Calculated properties

* FrUS2 (#194): r2SCAN+rVV10 minimum uranium–sulfur bond distance d_min 2.83 Å, minimum francium–sulfur bond distance d_min 3.54 Å
* YCl (#166): r2SCAN+rVV10 minimum yttrium–chlorine bond distance d_min 2.75 Å
* Ca6MgRh2 (#71): r2SCAN minimum Rh–Rh interatomic distance 2.76 Å, minimum calcium–rhodium bond distance d_min 2.78 Å, minimum magnesium–rhodium bond distance d_min 2.78 Å, minimum calcium–magnesium bond distance d_min 3.36 Å
* MgNi2O4 (C2/m): r2SCAN+U minimum nickel–oxygen bond distance d_min 1.87 Å, minimum magnesium–oxygen bond distance d_min 1.94 Å
* Ba2PtAl2 (#166): r2SCAN minimum platinum–aluminum bond distance d_min 2.56 Å, minimum barium–aluminum bond distance d_min 3.46 Å
* Ba2AgSi (#160): r2SCAN+rVV10 minimum silver–silicon bond distance d_min 2.67 Å, minimum barium–silicon bond distance d_min 3.37 Å, minimum barium–silver bond distance d_min 3.38 Å
* La7AgMn8O23 (#6): r2SCAN+U minimum manganese–oxygen bond distance d_min 1.92 Å, minimum lanthanum–oxygen bond distance d_min 2.30 Å, minimum silver–oxygen bond distance d_min 2.54 Å
* Co3TeO8 (#12): r2SCAN+U+rVV10 minimum cobalt–oxygen bond distance d_min 1.84 Å, minimum tellurium–oxygen bond distance d_min 1.93 Å
* BaPtIO6 (#149): r2SCAN minimum platinum–oxygen bond distance d_min 2.01 Å, minimum iodine–oxygen bond distance d_min 2.03 Å, minimum barium–oxygen bond distance d_min 2.69 Å
* Li2IrO3 (#2): r2SCAN minimum lithium–oxygen bond distance d_min 1.98 Å, minimum iridium–oxygen bond distance d_min 2.00 Å
* Y4CTe2 (C2/m): r2SCAN+rVV10 minimum yttrium–carbon bond distance d_min 2.44 Å, minimum yttrium–tellurium bond distance d_min 3.13 Å
* La4CoBr5 (C2/m): r2SCAN+rVV10 minimum lanthanum–cobalt bond distance d_min 2.40 Å, minimum lanthanum–bromine bond distance d_min 2.98 Å
* CsUS2 (#194): r2SCAN+rVV10 minimum uranium–sulfur bond distance d_min 2.83 Å, minimum cesium–sulfur bond distance d_min 3.47 Å
* spinel FeCr2S4 (Fd-3m): r2SCAN minimum iron–sulfur bond distance d_min 2.31 Å, minimum chromium–sulfur bond distance d_min 2.41 Å
* BaSr2Mg2 (#63): r2SCAN minimum barium–magnesium bond distance d_min 3.75 Å
* Ba3AsS (#11): r2SCAN+rVV10 minimum barium–sulfur bond distance d_min 3.14 Å, minimum barium–arsenic bond distance d_min 3.32 Å
* Sr5Ge2Sb (#140): r2SCAN minimum Ge–Ge interatomic distance 2.72 Å, minimum strontium–germanium bond distance d_min 3.26 Å, minimum strontium–antimony bond distance d_min 3.53 Å
* InTa6Cl18 (#148): r2SCAN minimum tantalum–chlorine bond distance d_min 2.43 Å, minimum indium–chlorine bond distance d_min 2.56 Å
* Ba5Zn4 (C2/m): r2SCAN minimum Zn–Zn interatomic distance 2.52 Å, minimum barium–zinc bond distance d_min 3.38 Å
* Rb2TcS3 (#12): r2SCAN+rVV10 minimum technetium–sulfur bond distance d_min 2.21 Å, minimum rubidium–sulfur bond distance d_min 3.25 Å
* Cs8Br3Cl4 (C2/m): r2SCAN+rVV10 minimum cesium–chlorine bond distance d_min 3.48 Å, minimum cesium–bromine bond distance d_min 3.54 Å
* Cr3Ni13 (#38): r2SCAN minimum Ni–Ni interatomic distance 2.45 Å, minimum chromium–nickel bond distance d_min 2.46 Å
* BaSr3Ca3 (#148): r2SCAN minimum Ca–Ca interatomic distance 4.07 Å, minimum strontium–calcium bond distance d_min 4.11 Å, minimum barium–calcium bond distance d_min 4.13 Å
* La6BiAs4 (#63): r2SCAN+rVV10 minimum lanthanum–arsenic bond distance d_min 2.95 Å, minimum lanthanum–bismuth bond distance d_min 3.28 Å